DFT results

Compound & Symmetry & Theory & Result \\
\hline
Sc$_8$Ru$_2$Au intermetallic & Imm2, orthorhombic & r2SCAN & electric field gradient (EFG) V$_{zz}$ at ruthenium nuclei 10.6 ×10²¹ V/m²; Ru-site field-gradient asymmetry parameter 0.16; absolute value of eQV_zz/h at the ruthenium nucleus 118 MHz; max. NQR freq. (Ru) 35.3 MHz \\
AgIn$_2$SbTe$_2$ & I$\bar{4}$m2, tetragonal & r2SCAN+rVV10 & modulus of rigidity (G) 15.8 GPa; elastic modulus (E) 42.5 GPa; Poisson's ratio 0.34; density ρ 5.83 g/cm3; bulk modulus of elasticity 44.8 GPa; universal anisotropy index (5G_V/G$_R$ + K$_V$/K$_R$ − 6) 0.74 \\